1. MgZnO2 (R-3m), -1.5% uniaxial strain along [0001]: PBE+U+D3(BJ)-ATM εs 15.9
2. Ca2ZnN2 (I4/mmm), +1.2% uniaxial strain along [110]: DFT (PBE) (remark: doubtful) εs 16.6
3. LaScO3 (P63/mmc), +1% uniaxial strain along [0001]: DFT (PBEsol) εs 19.7 [lab value: unstrained LaScO3 (Pnma): static permittivity = 30 (298 K)]
4. W2SeTe3 (P3m1): PBE+D3(BJ) (remark: doubtful) εs 16.8
5. Al2 N5 Sc3 (Immm, No. 71): DFT (PBEsol) (remark: doubtful) εs 51.0
6. β-silicon nitride, started as P63/m: DFT (PBEsol) εs 8.2 [lab value: static permittivity = 7.9 (ceramic, hot-pressed, at 10 GHz)]
7. Ge1 N2 O1 Si1 (Cc, No. 9), -1% uniaxial strain along [010]: DFT (PBEsol) εs 6.8
8. Ge1 O7 Sc2 Si1 (Cm, No. 8): DFT (PBE) εs 11.8
9. GeSi5N8 (R-3m), +0.75% biaxial strain in the (0001) plane: DFT (PBEsol) εs 13.5
10. O1-NiO2 (P-3m1), +1.5% biaxial strain in the (0001) plane, other dimensions held: PBE+D3(BJ) (remark: doubtful) εs 16.4
11. Br1 Cl4 Na5 (I4/mmm, No. 139): DFT (PBEsol) εs 6.4
12. boron subphosphide (R3̄m, No. 166), +1% uniaxial strain along [0001]: DFT (PBE) εs 7.8